First-principles data

At the SCAN0 level, Ge5 Si5 Sn2 (P-4m2, No. 115) shows a calculated largest spacing between adjacent energy levels near the Fermi level of 1.557 eV and a calculated energy gap between occupied and unoccupied states of 1.557 eV.
According to B3PW91, Ca3 Mg1 O4 (Cmmm, No. 65) has a calculated largest spacing between adjacent energy levels near the Fermi level of 5.896 eV and a calculated energy gap between occupied and unoccupied states of 5.896 eV.